First-principles data

## interstitial O in amorphous In-Ga-Zn-O with an In:Ga:Zn atomic ratio of 3:1:2, at a site where it rests at charge 0 as a peroxide ion, with O bonded to Zn at 2.02 Å, and O bonded to Zn at 1.93 Å, Ga at 1.98 Å, In at 2.39 Å
DD-PBE0 results
remark: a learned potential made the glass; not checked against measurements, and a related check on crystals missed; one site in one model
(0/2-) charge transition level below the CBM: 1.16 eV
(0/2-) charge transition level above the VBM: 1.82 eV

## cubic MgO (Fm-3m), PKA on the O sublattice, bonded to 6 Mg, 184-atom cell at 0 K, kicked along [-0.38 0.53 1], 33° from pointing at a bonded neighbour, on a line that passes 1.1 Å from the Mg atom 1.8 Å ahead, one trajectory after a recoil of 35.7 eV
r2SCAN molecular dynamics results
distance between the recoiling atom and its original site 28.38 fs into the recoil: 2.89 Å
distance between the recoiling atom and its original site 42.57 fs into the recoil: 3.18 Å
distance between the recoiling atom and its original site 62.66 fs into the recoil: 3.37 Å
distance between the recoiling atom and its original site 93.98 fs into the recoil: 2.94 Å
distance between the recoiling atom and its original site 140.87 fs into the recoil: 2.84 Å
distance between the recoiling atom and its original site 209.51 fs into the recoil: 2.95 Å

## non-crystalline InGaZnO₄ formed by cooling at 270 kelvin per picosecond, In atom (neighbours O at 1.98, 2.06, 2.10 and 2.12 Å; nearest metal Ga at 2.95 Å; 2.35 Å from the defect) at an O vacancy (charge +2; the missing O was bonded to 1 In, 1 Ga and 1 Zn; nearest metals Zn at 2.0 Å, In at 2.3 Å, Ga at 2.5 Å, Zn at 3.1 Å and In at 3.3 Å)
r2SCAN results
remark: such values missed their lab check, which had only other elements; a learned potential made the glass
¹¹⁵In C_Q: -405 MHz
η_Q: 0.48

## bixbyite In₂O₃, substitutional Cr on the In site, charge 0, spin 3/2, on the In site with 6 O at a mean 2.18 Å, about S6 symmetry, nucleus: O with 1 Cr at 2.05 Å and 3 In at 2.16 to 2.23 Å, 2.05 Å from the atom with the most spin, mean of 6 alike
DD-PBE0 on HSE06 geometries results
isotropic hyperfine interaction with the oxygen-17 nucleus: 2.37 MHz
uniaxial hyperfine constant b of the oxygen-17 nucleus (A∥ = a + 2b): 1.15 MHz
eQV_zz/h at the ¹⁷O nucleus: 1.55 MHz
net unpaired spin inside the atomic Voronoi polyhedron: 0.005 electrons